Calculated properties

Crystal & Space group & Case & Functional & Result & expt. \\
\hline
rhombohedral Cu$_{4}$CaAs$_{2}$ & No. 166 & - & rev-vdW-DF2 & formation energy -0.36 eV per atom & - \\
Ag3Pb2Cl7 & Cmc21 & (311) surface & r2SCAN+rVV10 & surface energy σ 0.31 J m-2 & - \\
monoclinic NaSbS$_{2}$ & No. 15 & - & HSE06, on the structure from r2SCAN+rVV10, of the electrons alone, at long wavelengths & HSE06 birefringence 0.532; HSE06 refractive index 2.638 & - \\
tetragonal Rh$_{4}$Tm$_{5}$Ge$_{10}$ & No. 127 & (1 1 0) surface & r²SCAN & work function Φ 3.61 eV & - \\
CuAu-ordered Ga$_{2}$SbAs & - & (1 1 3) surface & r2SCAN+rVV10 & surface energy σ 0.78 J m-2 & - \\
tetragonal Rh$_{2}$HoP$_{2}$ & No. 129 & (1 1 1) surface & r²SCAN & surface energy σ 1.15 J m-2 & - \\
monoclinic Zn$_{2}$Cd$_{2}$SeS$_{3}$ & No. 5 & - & r2SCAN+rVV10 & net spin moment 0.00 μ_B/atom & - \\
orthorhombic Cr$_{3}$Mo & No. 63 & (3 1 0) surface, treated as non-magnetic & LDA & surface energy σ 3.76 J m-2 & - \\
Pd4PrSb2 & P42/mnm & (110)-oriented surface & r²SCAN & work function Φ 4.54 eV & - \\
double perovskite NbInBa$_{2}$O$_{6}$ & - & - & r²SCAN & volume 14.3 Å³/atom & - \\
tetragonal Sn$_{5}$SbTe$_{4}$ & No. 87 & - & r2SCAN+rVV10 & net spin moment 0.00 μ_B/atom & - \\
trigonal Sn$_{2}$AgSe$_{3}$ & No. 164 & - & r2SCAN+rVV10 & shear elastic modulus 19 GPa; elastic modulus (E) 51 GPa & - \\
beta-NaFeO2-type InLiS$_{2}$ & - & - & HSE06 & calculated energy gap 3.35 eV & band gap 3.56 eV (298 K) \\
NiAs-type BaO & No. 194 & - & HSE06, with r2SCAN's spin-orbit correction & calculated photodiode band gap 3.80 eV & - \\
cubic In$_{5}$Sc$_{3}$O$_{12}$ & No. 230 & - & HSE06 & calculated smallest direct gap 3.30 eV & - \\
triclinic Al$_{2}$Ca$_{3}$O$_{6}$ & No. 1 & - & DD-RSH-CAM & calculated E$_{g}$^dir − E$_{g}$ (DD-RSH-CAM) 0.34 eV & - \\
rhombohedral InCdSbTe & No. 160 & - & Boltzmann equation in the hybrid HSE06 & coherence (tunnelling) conductivity normalised to total κ$_{L}$ at 300 K (HSE06 + BTE) 0.77 %; ratio of κ$_{L}$ along the most conductive direction to that along the least conductive at 300 K (Boltzmann transport, HSE06) 1.09; HSE06-BTE phonon thermal conductivity at 300 K, minimised over all directions 6.19 W m⁻¹ K⁻¹; avg. phonon linewidth/frequency (300 K, BTE, HSE06) 1.38 %; orientation-averaged phonon thermal conductivity at 300 K calculated with the HSE06 hybrid functional 6.5 W m⁻¹ K⁻¹ & - \\
trigonal Ga$_{2}$S & No. 164 & - & anisotropic Eliashberg theory in r2SCAN & anisotropic Eliashberg Tc with the r2SCAN functional (incl. SOC correction, if any) 6.9 K & - \\
monoclinic Ta$_{3}$YO$_{9}$ & No. 11 & - & r2SCAN+rVV10 & mass density 8.09 g/cm³; E$_{compound}$ − E$_{competing}$ phases 2 meV atom⁻¹; cohesive energy 7.59 eV per atom & - \\
monoclinic CuCsS$_{3}$ & No. 15 & - & r2SCAN+rVV10 & mass density 3.96 g/cm³; E$_{compound}$ − E$_{competing}$ phases 52 meV atom⁻¹; cohesive energy 3.43 eV per atom & - \\
tetragonal Bi$_{4}$ZnLa$_{2}$ & No. 115 & - & r²SCAN & ratio of the second-largest to the largest principal plasma energy 1; fraction of incident solar radiation absorbed by a flat surface 47 %; light transmittance τ$_{v}$ of a layer of thickness 200 nm under daylight illumination 0.00 %; plasmonic quality factor −ε$_{1}$/ε$_{2}$ at 555 nm 0.00; reflectance R at λ = 555 nm 47 %; difference in reflectivity between polarization directions at a wavelength of 555 nm 5 points & - \\
InSm2Ge2 & P4/mbm & - & r2SCAN+rVV10 & bulk modulus B$_{0}$ 74 GPa & - \\
Bi3SbSe6 & R3m & (0001) surface & r2SCAN+rVV10 & surface energy σ 0.15 J m-2 & - \\
ZnBe3Se4 & P-43m & - & DD-r2SCANH with spin-orbit coupling & excess of the smallest direct bandgap over the fundamental bandgap at the DD-r2SCANH level 0.00 eV & - \\